DFT results

Formula; Symmetry; Case; Theory; Surface energy [J/m²]
NbSe4; P4/mcc; (210) facet; DFT (r2SCAN); 0.11